Simulation summary

Crystal & Space group & Case & Functional & Remark & ⁴⁷Ti quadrupolar coupling constant [MHz] \\
\hline
rutile TiO2 & P42/mnm & vanadium (V, which isn't a vacancy) on Ti's site, charge 0, spin 1/2, about C2v symmetry, nucleus: Ti with 6 O at 1.94 to 1.98 Å, 3.58 Å from the atom with the most spin, mean of 4 alike & DD-PBE0 on HSE06 geometries & not checked against measurements; its structure isn't quite that of the measured centre & -17.3 \\